Calculated properties

* Cd5HgS3Te3 (P3m1, trigonal): B3LYP theoretical minimum direct band gap 0.737 eV
* Li2PtF6 (lithium hexafluoroplatinate(IV)) (P4_2/mnm, tetragonal), biaxial ε_∥ = +2%, (001) plane: PBEsol strain perpendicular to the (001) plane -1.122 %
* WReSe4 (P-6m2, hexagonal): rev-vdW-DF2 electronic DOS in a window of about ±0.2 eV centered on the Fermi energy 0.619 states/eV per atom
* Mn3NiN (manganese nickel nitride) (Pm-3m, cubic): PBEsol (remark: doubtful: the result may have an error that comes from the set-up or the analysis) highest spin moment of any atom 1.828 μB
* MgZnSe2 (P3m1), -1.6% biaxial strain in the (0001) plane: PET-MAD-S 1.6 (machine-learned potential) lowest zone-center optical phonon frequency (negative if imaginary) 54.86 cm-1
* Hf2Zr2C3N (R-3m), -1% biaxial strain in the (0001) plane: PET-OMat-S (machine-learned potential) strain energy 3.994 meV atom⁻¹, mean biaxial stress (tension positive) -5.169 GPa
* LiYZr2O6 (Amm2, orthorhombic): PBE mass density 4.375 g/cm3, average nearest-neighbor distance 2.014 angstrom, unit cell dimension a 8.218 angstrom, b 5.727 angstrom, lattice constant c 6.037 angstrom, mean radius of the first coordination shell around the lithium site 1.873 angstrom
* InGaNAs (Pmm2, orthorhombic): PBE mass density 5.842 g/cm3, average nearest-neighbor distance 2.207 angstrom, unit cell dimension a 3.582 angstrom, b 3.901 angstrom, lattice constant c 5.562 angstrom, average of the 4 shortest interatomic distances from the N site 2.160 angstrom